At the rev-vdW-DF2 level, Al(CH3CH(CH2)CH3)2Cl adsorbed on Al/Ru-terminated RuAl(110) shows an Al-H bond length of the adsorbed species of 2.02 angstrom, a longest C–C bond in the adsorbed species of 1.54 angstrom, a max. C-H bond length (adsorbate) of 1.15 angstrom and an Al-Cl bond length of the adsorbed species of 2.25 angstrom. At the r²SCAN+rVV10//rev-vdW-DF2 level, the reaction Ta(N(CH₃)₂)4(NH₂)* = Ta(N(CH₃)₂)3(NH₂)* + N(CH₃)₂* on the ε-TaN(10-11) surface terminated by N (remark: this method puts whole depositions too far uphill) shows a ΔE_rxn (species adsorbed separately) of -2.41 eV.